Simulation summary

- GeO4SnZn in Pmma: PBE mass density 5.649 g/cc, avg. NN distance r_NN 2.063 Å, lattice parameter along the a axis 6.268 Å, cell parameter along the b axis 3.309 Å, c lattice constant 9.092 Å, avg. NN distance at the Ge site (6 neighbors) 2.351 Å
- wolframite-type scandium tantalate: PBE mass density 6.761 g/cc, avg. NN distance r_NN 1.962 Å, lattice parameter along the a axis 4.828 Å, cell parameter along the b axis 5.740 Å, c lattice constant 5.140 Å, angle between the a and c axes of the conventional cell 91.37 degrees
- CoAgAl2 in P4mm: PBEsol mass density 6.519 g/cc, avg. NN distance r_NN 2.495 Å, lattice parameter along the a axis 3.190 Å, c lattice constant 5.525 Å, avg. NN distance at the Ag site (14 neighbors) 2.858 Å
- C2HfTa in P4/mmm: r2SCAN mass density 13.59 g/cc, avg. NN distance r_NN 2.267 Å, lattice parameter along the a axis 3.215 Å, c lattice constant 4.534 Å, avg. NN distance at the Hf site (6 neighbors) 2.271 Å; vs experimental value: Ta0.5Hf0.5C (alloy, rock salt, Fm-3m): density = 13.6 g/cm³ (X-ray diffraction)
- Hg2AsF in R3m: LDA mass density 10.52 g/cc, avg. NN distance r_NN 2.487 Å, lattice parameter along the a axis 4.462 Å, c lattice constant 13.60 Å, avg. NN distance at the F site (4 neighbors) 2.656 Å
- AgPb3 in Pm-3m: PBE mass density 10.64 g/cc, avg. NN distance r_NN 3.427 Å, lattice parameter along the a axis 4.847 Å, avg. NN distance at the Pb site (12 neighbors) 3.427 Å
- In2AsP in P-4m2: PBE mass density 4.973 g/cc, avg. NN distance r_NN 2.615 Å, lattice parameter along the a axis 4.294 Å, c lattice constant 6.076 Å, avg. NN distance at the In site (4 neighbors) 2.630 Å
- MgTe3Zn2 in Pmm2: PBE mass density 4.782 g/cc, avg. NN distance r_NN 2.702 Å, lattice parameter along the a axis 4.438 Å, cell parameter along the b axis 13.35 Å, c lattice constant 6.305 Å, avg. NN distance at the Te site (4 neighbors) 2.725 Å